Compound; Symmetry; Case; Theory; Result
Al4HfZr2C6; R3m; neutral missing C atom (VC) (site 4 of 6), 52-atom cell; PBEsol; density of states within about 0.4 eV of the Fermi level 0.188 states/eV per atom
VW2CN2; P-6m2; W-site Zr (Zr(W)), 1 in 8; PBEsol; density of states within about 0.4 eV of the Fermi level 0.216 states/eV per atom
Ca2Cu3O5; Cmmm; Ca-site Y (YCa), 1 in 8; r²SCAN+D3(BJ); density of states within about 0.4 eV of the Fermi level 0.238 states/eV per atom
La2PtGe3; Pmm2; Ca substituting for La (next to 8 Ge and 4 Pt), 1 in 8; HSE06; density of states within about 0.4 eV of the Fermi level 0.314 states/eV per atom
tetragonal Pt3Al; P4/mbm; -; HSE06; density of states within about 0.4 eV of the Fermi level 0.418 states/eV per atom
Zr4VCN4; Cm; -; optB88-vdW; density of states within about 0.4 eV of the Fermi level 0.403 states/eV per atom
NbC; P-6m2; -; OFR2; density of states within about 0.4 eV of the Fermi level 0.764 states/eV per atom
Pd2CuAs; Fm-3m; Ni substituting for Cu, 1 in 8; r²SCAN+SOC; density of states within about 0.4 eV of the Fermi level 0.429 states/eV per atom
SrYPb6; Fm-3m; -; PBEsol; "density of states within about 0.4 eV of the Fermi level 0.494 states/eV per atom; shear modulus (Hill average) 17.15 GPa; Young's modulus (Hill average) 46.06 GPa; highest zone-centre vibration of the computed cell 137.0 cm⁻¹; Poisson's ratio (Hill average) 0.343; longitudinal speed of sound in a polycrystal 2.650 km/s"
WMo2Cr; P4mm; W-site Ta (TaW), 1 in 8; r²SCAN; density of states within about 0.4 eV of the Fermi level 0.555 states/eV per atom
TaVMn2Ir2Al2; P-4m2; -; SCAN; density of states within about 0.4 eV of the Fermi level 0.133 states/eV per atom
ordered RhIn0.2Al0.8; P4/mmm; Al-site Zn (ZnAl) (site 1 of 2), 1 in 16; PBEsol; density of states within about 0.4 eV of the Fermi level 0.254 states/eV per atom
La2Cu4Ge3As; P4mm; Zn substituting for Ge (site 1 of 3), 1 in 9; SG4; density of states within about 0.4 eV of the Fermi level 0.305 states/eV per atom
HfZrTi3N5; R3m; -; PBEsol; density of states within about 0.4 eV of the Fermi level 0.375 states/eV per atom
Sr4TaTi3O12; Im-3m; neutral missing Sr atom (VSr), 40-atom cell; PBEsol; density of states within about 0.4 eV of the Fermi level 0.000 states/eV per atom
SrPt2Si; P6_222; -; MS0; density of states within about 0.4 eV of the Fermi level 0.363 states/eV per atom